Calculated properties

rhombohedral MnCo2Ni2Al5 in R-3m, (10-17) facet by DFT (r2SCAN) → work function 4.48 eV
rhombohedral Sr2Ir5Ga2 in R-3m, (0001) facet by DFT (r2SCAN) → work function 2.54 eV
tetragonal Ba2O in P4/nmm, (111) facet by r²SCAN+rVV10 → work function 2.23 eV
monoclinic Y5Ta2O12 in C2/m, (10-1) facet by r²SCAN+rVV10 → work function 2.84 eV
orthorhombic PdPt2Cu in Cmmm, (201) facet by DFT (r2SCAN) → work function 5.36 eV
orthorhombic BaPtIn2 in Cmcm, (130) facet by DFT (r2SCAN) → work function 3.37 eV
TmCoGa5 in P4/mmm, (113) surface, no spin by DFT (r2SCAN) → work function 4.20 eV
cubic RhPtAs in Fm-3m, (110) facet by r²SCAN+rVV10 → work function 4.93 eV
B1 LaS, (100) facet by DFT (r2SCAN) → work function 2.07 eV; vs experiment: LaS (phase not stated): work function 3.73 eV (1500 K, thermionic emission)
tetragonal ScB2 in I41/amd, (112) facet by DFT (r2SCAN) → work function 3.70 eV; vs experiment: ScB2 (P6/mmm): work function 2.9 eV (298 K)
Fe8Ga in P-3m1, (01-12) surface by DFT (r2SCAN) → work function 4.26 eV
monoclinic Pd5Pb3 in P2/c, (010) facet by DFT (r2SCAN) → work function 4.23 eV
tetragonal HfGe2Se2 in P4/nmm, (001) facet by r²SCAN+rVV10 → work function 3.87 eV
tetragonal VNi2Be in P4/mmm, (102) facet, spin-restricted by DFT (r2SCAN) → work function 5.04 eV
Ni2Al2Si in P-3m1, (01-11) surface, no spin by DFT (r2SCAN) → work function 4.25 eV
tetragonal Mn2Co2Al in I4/mmm, (110) facet by DFT (r2SCAN) → work function 4.70 eV